First-principles data

With rev-vdW-DF2, we obtain for Ta(HCl)(NH2)Cl/ε-TaN(10-11) (N-terminated surface) (remark: some starts fell apart, so it may be short-lived) a shortest bond from adsorbate Ta to surface N of 1.97 Å, a shortest bond from adsorbate Ta to surface Ta of 2.81 Å, a shortest bond from adsorbate N to surface Ta of 2.15 Å, a longest Ta-Cl bond length within the adsorbate of 2.87 Å, a Cl-H bond length within the adsorbate of 1.31 Å and a Ta-N bond length within the adsorbate of 2.18 Å.